1. Mg3WO6 (R-3): r2SCAN meta-GGA average volume per atom 10.9 A^3/atom